Simulation summary

gaseous MnCp(CO)(PH3), name: carbonyl(cyclopentadienyl)(phosphine)manganese by ωB97X-D3(BJ) (remark: a ground state's spin is unsure) → minimum center–ligand bond length r(Mn–C) 1.790 angstrom, longest Mn(center)–C(ligand) distance 2.202 angstrom, Mn–P distance 2.265 angstrom, C–Mn–Cp(centroid) angle 128 degrees, angle between the Mn–C and Mn–P bonds 98 degrees, Cp(centroid)–Mn–P angle 135 degrees
gaseous MnEt(CO)4⁻, doublet, rearranged, anion of: tetracarbonyl(ethyl)manganese by ωB97X-D3(BJ) → smallest Mn–C separation 1.787 angstrom